First-principles data

am-SiO2 with a surface OH concentration of 4.1 per nm², O atom (in a molecule with no bond to the surface; bonded to C; one of 2 alike) of intact adsorbed CoCp(CO)2, coverage = 0.69/nm2 by r2SCAN+rVV10 (remark: one small patch, and a learned potential made the glass; the surface is metastable, as it has a lower form) -> bond length d(O-C) 1.15 Å, perpendicular height above the outermost heavy atom of the adsorbate-free substrate 1.7 Å
bare monoclinic HfO2(-111), O atom (bonded to C, and to Hf of the surface) of intact adsorbed hexafluoroacetylacetone (enol), coverage 0.76 per nm² by r2SCAN+rVV10 (remark: at best metastable, as a reacted form is lower) -> bond length d(O-C) 1.30 Å, oxygen–hafnium bond distance to the surface 2.09 Å, perpendicular height above the outermost heavy atom of the adsorbate-free substrate 0.7 Å